With r²SCAN, we obtain for La2Mg3Zn3 (space group R3m, No. 160) a K0 of 51 GPa.

Calculations on EuAl3(BO3)4 (space group C2, No. 5) with r²SCAN yield a K0 of 197 GPa.

Calculations on Sc2Co12As7 (space group P-6, No. 174) with r²SCAN yield a K0 of 175 GPa.

Calculations on Zr4PTe5 (space group C2/m) with r2SCAN+rVV10 yield a K0 of 59 GPa.

Calculations on matlockite-type PrOCl with r²SCAN yield a K0 of 82 GPa.

Calculations on HfTiN (space group Pmn21) with r²SCAN yield a K0 of 202 GPa.

With r²SCAN, we obtain for LuCu2Si2 (space group I4/mmm, No. 139) a K0 of 129 GPa.

Calculations on foordite SnNb2O6 with r²SCAN yield a K0 of 112 GPa.

Calculations on Li4Be3(AsO4)3Cl (space group P-43n, No. 218) with r²SCAN yield a K0 of 66 GPa.

Calculations on Sc3IrZn8 (space group R3m, No. 160) with r²SCAN yield a K0 of 106 GPa.

With r2SCAN+U, we obtain for SrCrO3 (space group P2_1/m, No. 11) a K0 of 160 GPa. Experimentally, SrCrO3 (perovskite, Pm-3m) has a bulk modulus of 178 GPa (298 K, high-pressure x-ray diffraction).

Calculations on Li2In2SiSe6 (space group Cc) with r2SCAN+rVV10 yield a K0 of 28 GPa.